Task: estimate the HSE12 result for the (110) surface of TaNbCo [Fmmm] (8.5 Å film) (remark: doubtful: it includes the strain energy of another functional's geometry).
Answer: γ_surf 3.00 J/m^2

Task: estimate the GGA-PBEsol result for the (11-20) surface of Ti2PdN [P63/mmc] (4.4 Å film).
Answer: DOS within ~0.2 eV of EF 0.788 states/eV per atom

Q: What does DFT-LDA give for monoclinic HgCd5S3Te3 [Cm, monoclinic]?
A: The calculated VBM–CBM gap is 0.17 eV.

Task: estimate the HSE result for the (10-10) surface plane of hexagonal AlBa2 [P-62m, hexagonal] (7.6 Å film).
Answer: calculated VBM–CBM gap 0.00 eV

Task: estimate the HISS result for the (11-20) surface plane of trigonal Ga2BP3 [P3m1, trigonal] (3.6 Å film).
Answer: valence band maximum below the vacuum level 6.46 eV

Q: What does r²SCAN give for monoclinic Al2Ga2Ag3CuTe8 [C2, monoclinic]?
A: The directional harmonic mean hole mass ⟨1/mh*⟩⁻¹ is 0.195 mₑ and the ΔH_mix relative to Cu2GaAlTe4 (I-42m) and Ag2GaAlTe4 (I-42m) is 5.244 meV/atom.

Task: estimate the GGA-PBEsol result for Ag substituting for Zn (site 3 of 3) in Ca2Zn4AlGe3 [P-4m2] (1 in 16).
Answer: DOS within ~0.4 eV of EF 0.199 states/eV per atom

Task: estimate the HSE result for Zn3SSeTe [Imm2].
Answer: formation energy -0.78 eV atom⁻¹

Task: estimate the MS0 result for S substituting for Se (site 4 of 4) in PbSnSe2 [P2/m] (1 in 16) (remark: doubtful: it includes the strain energy of another functional's geometry).
Answer: ΔE_sub 0.06 eV

Task: estimate the HSE result for a Ru_La× center in cubic PdRuLa2 [Fm-3m, cubic] (32-atom cell).
Answer: DOS within ~0.4 eV of EF 0.497 states/eV per atom

Q: What does HSE give for tetragonal Cu2BaO2 [I4_1/amd, tetragonal]?
A: The calculated VBM–CBM gap is 2.69 eV.

Task: estimate the HSE result for the (1 1 0) surface plane of orthorhombic Sn3CuAu2 [Cmcm, orthorhombic] (8.3 Å film) (remark: doubtful: it includes the strain energy of another functional's geometry).
Answer: γ_surf 0.71 J/m^2

Q: What does r²SCAN give for the (11-20) surface plane of rhombohedral GaZr2N [R3m, rhombohedral] (4.8 Å film)?
A: The mean NN distance is 2.267 Å, the distance between the top and bottom atomic planes of the slab is 3.172 Å and the minimum interatomic distance is 2.063 Å.

Task: estimate the rev-vdW-DF2 result for a (100)-oriented slab of ordered W0.5Mo0.5 (about 8 Å thick).
Answer: DOS within ~0.2 eV of EF 1.089 states/eV per atom

Q: What does r²SCAN give for monoclinic CrNa2F4 [P2_1/c, monoclinic]?
A: The calculated VBM–CBM gap is 1.97 eV.

Task: estimate the r²SCAN result for orthorhombic Ca3SiO [Imma, orthorhombic].
Answer: electron band mass 0.08 mₑ